DFT results

We ran r2SCAN+U on monoclinic FeAs₂O₆ in C2/m and found that its nearest-neighbour As–O distance is 1.83 Å and its nearest-neighbour Fe–O distance is 2.17 Å.
We ran r2SCAN+U on BiMn2O2(AsO4) in Pnma and found that its nearest-neighbour As–O distance is 1.68 Å, its nearest-neighbour Mn–O distance is 2.09 Å and its nearest-neighbour Bi–O distance is 2.19 Å.
We ran r2SCAN+rVV10 on rhombohedral Ba₂PCl in R3̄m and found that its nearest-neighbour Ba–P distance is 3.17 Å and its nearest-neighbour Ba–Cl distance is 3.37 Å.
When hexagonal HfPdAs in P6̄2m is calculated with DFT-r2SCAN, the nearest-neighbour Pd–As distance is 2.49 Å and the nearest-neighbour Hf–As distance is 2.70 Å.